DFT results

With unimolecular rate theory on ωB97M(2)//PBE0-D3(BJ), we obtain for gaseous CH2C(NH2)NH2 (10 Pa in 100 Pa of N2) (remark: the same calculation in ωB97M-V missed its lab check on main-group rates; faster routes may be missing) a common logarithm of the upper bound to the total one-step unimolecular thermal decomposition rate in s⁻¹ at 100 °C of -33.5, a common logarithm of the upper bound to the total one-step unimolecular thermal decomposition rate in s⁻¹ at 200 °C of -22.8, a common logarithm of the upper bound to the total one-step unimolecular thermal decomposition rate in s⁻¹ at 300 °C of -15.8, a common logarithm of the upper bound to the total one-step unimolecular thermal decomposition rate in s⁻¹ at 400 °C of -10.8 and a temperature at which the maximum estimate of the total one-step unimolecular dissociation rate reaches 0.01 s⁻¹ of 710 °C.